DFT results

With HSE, we obtain for Mg on Sn's site in rutile SnO2 (P42/mnm) (charge 0, spin 1, about C2v symmetry, nucleus: Sn with 6 O at 1.99 to 2.18 Å, 2.18 Å from the atom with the most spin, mean of 2 alike) (remark: the isotropic part lacks core polarization) a principal ¹¹⁹Sn hyperfine coupling constant of smallest magnitude of 50.4 MHz, an intermediate-magnitude principal value of the ¹¹⁹Sn hyperfine tensor of 53.3 MHz and a largest-magnitude principal value of the ¹¹⁹Sn hyperfine tensor of 60.9 MHz.